First-principles data

formula; symmetry; case; functional; result
AlC3Mo2Nb2; P63/mmc, #194; Cd-on-Al substitution (Cd_Al), 25% Cd-doped; v2-sregTM; density of electronic states g(E) within roughly 0.4 eV on either side of the Fermi level 0.434 states/eV per atom
MgSiO3 post-perovskite; Cmcm; (110) surface, 5.2 Å film; DFT (PBEsol); ionization potential (IP) 6.80 eV
MnNi3Zn2; P-3m1; -; HSE12; "density of electronic states g(E) within roughly 0.4 eV on either side of the Fermi level 0.177 states/eV per atom; spin polarization ratio near the Fermi energy 21.91 %; maximum site-projected spin moment 4.029 μB"
Al3Ca2Pt; P63/mmc, #194; neutral interstitial B atom (B_i), relative to the pure elements, supercell of 36 atoms; DFT (PBEsol); formation energy E_f 1.88 eV